{"formula": "rhombohedral Ba₂BiTaO₆", "case": "+2% strain along the [1-100] axis, no transverse cell relaxation", "xc": "DFT-PBE", "remark": "doubtful: the cells may differ in a second way, such as a distortion that only some of them made, so their differences needn't come from the stated change", "hole mass (harmonic mean over directions) [m_e]": 0.452, "energy relative to the unstrained cell [meV/atom]": 3.122, "uniaxial stress, positive in tension [GPa]": 3.663}
{"formula": "zeta-Nb₂O₅", "case": "uniaxial strain ε = -1.6% along [010]", "xc": "DFT (r2SCAN)", "hole mass (harmonic mean over directions) [m_e]": 3.322}
{"formula": "Pb₂TiSnO₆", "sg": "I4mm, tetragonal", "case": "under biaxial strain of +1.6% in the (001) plane", "xc": "DFT (LDA)", "remark": "doubtful", "hole mass (harmonic mean over directions) [m_e]": 1.603}
{"formula": "Sr₂ZrTiO₆", "sg": "Fm-3m, cubic", "case": "+2% equibiaxial strain in (111), other strain components zero", "xc": "DFT (r2SCAN)", "hole mass (harmonic mean over directions) [m_e]": 1.280, "energy relative to the unstrained cell [meV/atom]": 12.32, "mean in-plane stress, positive in tension [GPa]": 7.604}
{"formula": "Si₃Ge₂Sn", "sg": "Imm2, orthorhombic", "xc": "DFT (r2SCAN)", "remark": "doubtful: the gap is so narrow that the bands may be inverted", "hole mass (harmonic mean over directions) [m_e]": 0.128}
{"formula": "CdHgCo₄O₈", "sg": "F-43m, cubic", "xc": "revPBE", "hole mass (harmonic mean over directions) [m_e]": 7.643}
{"formula": "hexagonal GaP", "case": "uniaxial strain ε = +0.5% along [1-100]", "xc": "PW91", "hole mass (harmonic mean over directions) [m_e]": 0.278, "measured": "unstrained GaP (sphalerite, F-43m): hole mass 0.67 m_e"}
{"formula": "NaLaTi₂O₆", "sg": "Amm2, orthorhombic", "xc": "DFT-PBE", "remark": "doubtful", "hole mass (harmonic mean over directions) [m_e]": 1.421}
{"formula": "Mo₃S₅Te", "case": "two-dimensional structure", "xc": "DFT-PBEsol", "hole mass (harmonic mean over directions) [m_e]": 0.667}
{"formula": "Sr₂HfTiO₆", "sg": "Pmm2, orthorhombic", "case": "uniaxial strain ε = +2.25% along [100]", "xc": "DFT-PBEsol", "remark": "doubtful", "hole mass (harmonic mean over directions) [m_e]": 1.299}
{"formula": "YScGaN₃", "sg": "Cm, monoclinic", "case": "under biaxial strain of -2% in the (001) plane", "xc": "DFT-PBEsol", "hole mass (harmonic mean over directions) [m_e]": 0.325, "energy relative to the unstrained cell [meV/atom]": 11.88, "mean in-plane stress, positive in tension [GPa]": -8.113}
{"formula": "AlBN2", "sg": "P-4m2", "xc": "DFT (LDA)", "remark": "doubtful", "hole mass (harmonic mean over directions) [m_e]": 0.734}
{"formula": "B4N3P", "sg": "Cm", "case": "+2.4% shear strain between [010] and [100]", "xc": "GFN1-xTB (tight binding)", "hole mass (harmonic mean over directions) [m_e]": 0.545, "energy relative to the unstrained cell [meV/atom]": 2.721, "shear stress [GPa]": 4.887}
{"formula": "Al₂BN₃", "sg": "P3m1, trigonal", "case": "at p = 8 GPa", "xc": "DFT-PBE", "hole mass (harmonic mean over directions) [m_e]": 0.863}
{"formula": "BaAl₂SnO₆", "sg": "R3, rhombohedral", "xc": "DFT-PBEsol", "hole mass (harmonic mean over directions) [m_e]": 1.341}
{"formula": "Ga4AlAs5", "sg": "R3m", "xc": "LAK", "hole mass (harmonic mean over directions) [m_e]": 0.158}
{"formula": "AlB₃N₄", "sg": "C2/m, monoclinic", "case": "under biaxial strain of -0.5% in the (001) plane", "xc": "r2SCAN+rVV10", "remark": "doubtful: the cell may not be fully relaxed", "hole mass (harmonic mean over directions) [m_e]": 1.420, "energy relative to the unstrained cell [meV/atom]": 1.008}
{"formula": "Y₂InN₃", "sg": "I4/mmm, tetragonal", "xc": "DFT-PBE", "hole mass (harmonic mean over directions) [m_e]": 0.369}
{"formula": "Ca2AlBiO6", "sg": "Fm-3m", "case": "at 6 GPa", "xc": "DFT-PBEsol", "remark": "doubtful", "hole mass (harmonic mean over directions) [m_e]": 0.914}
{"formula": "Sn₄S₂TeSe", "sg": "Pm, monoclinic", "case": "under biaxial strain of +2.4% in the (001) plane", "xc": "mBJ", "hole mass (harmonic mean over directions) [m_e]": 0.612}
{"formula": "RbLiTa₂O₆", "sg": "Pmm2, orthorhombic", "case": "+2% strain along the [100] axis, no transverse cell relaxation", "xc": "SCAN", "remark": "doubtful", "hole mass (harmonic mean over directions) [m_e]": 1.939}
{"formula": "AlB₃N₃Sb", "sg": "Imm2, orthorhombic", "xc": "rev-vdW-DF2", "hole mass (harmonic mean over directions) [m_e]": 0.516}
{"formula": "AgBiSeTe", "sg": "R3m", "case": "+1.2% biaxial strain in the (11-20) plane", "xc": "DFT-PBEsol", "hole mass (harmonic mean over directions) [m_e]": 0.258, "energy relative to the unstrained cell [meV/atom]": 0.617, "mean in-plane stress, positive in tension [GPa]": 0.333}
{"formula": "HfSnO₄", "sg": "Pmma, orthorhombic", "xc": "DFT (LDA)", "hole mass (harmonic mean over directions) [m_e]": 3.796}
{"formula": "Sb2STe2", "sg": "R3m", "xc": "revPBE+D3(BJ)", "remark": "doubtful: the gap is so narrow that the bands may be inverted", "hole mass (harmonic mean over directions) [m_e]": 0.071}
{"formula": "Y₂GeSiO₇", "sg": "Cm, monoclinic", "case": "under biaxial strain of +0.5% in the (010) plane", "xc": "DFT-PBE", "remark": "doubtful", "hole mass (harmonic mean over directions) [m_e]": 2.977}
{"formula": "ordered Mg₀.₂Zn₀.₈O", "sg": "I-4m2, tetragonal", "case": "-4.5% equibiaxial strain in (100), other strain components zero", "xc": "DFT-PBE", "hole mass (harmonic mean over directions) [m_e]": 0.713, "energy relative to the unstrained cell [meV/atom]": 49.55, "mean in-plane stress, positive in tension [GPa]": -15.16}
{"formula": "In₃ScO₆", "sg": "R3, rhombohedral", "xc": "DFT-PBE", "remark": "doubtful", "hole mass (harmonic mean over directions) [m_e]": 1.984}
{"formula": "Cd2SSe", "sg": "Pm", "case": "-1% uniaxial strain along [100]", "xc": "DFT-PBE", "hole mass (harmonic mean over directions) [m_e]": 0.271}
{"formula": "HfSiO₄", "sg": "P-42₁m, tetragonal", "case": "at p = 10 GPa", "xc": "GLLB-SC", "hole mass (harmonic mean over directions) [m_e]": 2.146}
{"formula": "BaSrZr₂O₆", "sg": "P4/mmm, tetragonal", "case": "under biaxial strain of +1.5% in the (001) plane", "xc": "DFT-PBEsol", "remark": "doubtful", "hole mass (harmonic mean over directions) [m_e]": 1.254}
{"formula": "LiGaMo₂O₈", "sg": "P-1, triclinic", "case": "under biaxial strain of -1.2% in the (010) plane", "xc": "r2SCAN+SOC", "hole mass (harmonic mean over directions) [m_e]": 5.494}